## [Ni(NH₃)₂(H₂O)₄]³⁺ in aqueous solution, spin-1/2 octahedral complex
ωB97M-V/SMD//B3LYP-D4 with no outer waters results
lowest nickel–ammonia Wiberg bond order: 0.50
WBI_max(Ni-NH3): 0.51
lowest Wiberg index between nickel and an aqua ligand: 0.19
maximum Ni–OH₂ Wiberg bond index: 0.27